DFT results

According to HSE06 ΔSCF on r2SCAN+rVV10 geometries, a C atom (in C4H13N2Sn; bonded to 3 H and N; one of 4 alike) of the adsorbed product of the step O-Sn(NMe2)3* → O-SnH(NMe2)2* + MeN=CH2 (earlier: Sn(NMe2)4 binds at O-H and loses NMe2 as HNMe2) on SiO2(101) (α-cristobalite, single SiOH: 4.9 nm⁻²) (surface coverage 0.61 nm⁻²) (remark: not checked against measurements; the product may have lower forms) has a core-level C 1s binding-energy shift (relative to C bonded to 3 H and N in gaseous Sn(NMe2)4) of 0.67 eV.
At the PBEsol ΔSCF on r2SCAN+rVV10 geometries level, a C atom (bonded to 3 H and N; one of 2 alike) of intact adsorbed 1,3-dimethylimidazol-2-ylidene on amorphous Al2O3 with 7.2 OH per nm² (coverage 0.90 per nm²) (remark: not checked against measurements; one small patch, and a learned potential made the glass; the surface is metastable, as it has a lower form) shows a core-level C 1s binding-energy shift (relative to C bonded to 3 H and N in gaseous IMe) of -0.10 eV.
At the PBEsol ΔSCF on r2SCAN+rVV10 geometries level, a C atom (in C6H17HfN2O; bonded to 3 H and C; one of 2 alike) of the adsorbed product of the step O-Hf(NEtMe)3* + H2O → O-Hf(NEtMe)2(OH)* + HNEtMe (earlier: Hf(NEtMe)4 binds at O-H and loses NEtMe as HNEtMe) on OH-terminated m-HfO2(-111) (terminal OH: 2.3 nm⁻², bridging OH: 2.3 nm⁻²) (surface coverage 0.76 nm⁻²) (remark: not checked against measurements; the product may have lower forms) shows a core-level C 1s binding-energy shift (relative to C bonded to 3 H and C in gaseous Hf(NEtMe)4) of -0.10 eV.
According to PBEsol ΔSCF on r2SCAN+rVV10 geometries, a C atom (in CH3; bonded to 3 H, and to Si of the surface) of reacted GaMe3 (split into C2H6Ga (on Si) and CH3 (on Si)) on H-terminated Si(100)-(2×1) (one H per dimer atom) (surface coverage 0.85 nm⁻²) (remark: not checked against measurements; other products may be lower) has a core-level C 1s binding-energy shift (relative to C bonded to 3 H and Ga in gaseous GaMe3) of -0.61 eV.